Simulation summary

Formula & Case & experiment & Functional & Remark & Result \\
\hline
HfO2:Sc (Pca2₁, 18.8% cation-site substitution, 4.69% of O sites vacant for charge balance) & stress-free, one quasi-random Hf26Sc6O61 cell & - & PBEsol & not checked against measurements; the polar phase is strongly distorted; a more distorted form of the stress-free polar phase is lower & lattice parameter a 5.165 angstrom; lattice constant b 5.035 angstrom; c 5.059 angstrom \\
hexagonal PtPb & - & a = 4.25, c = 5.46 Å (NiAs type (B8)) & RPBE & - & lattice parameter a 4.435 angstrom; lattice constant c 5.5952 angstrom \\